{"formula": "ordered Ga₁.₅Al₀.₅O₃", "sg": "Cm, no. 8", "case": "uniaxial [001] strain of +1.5%", "xc": "PBEsol", "effective mass of electrons [m_e]": 0.25}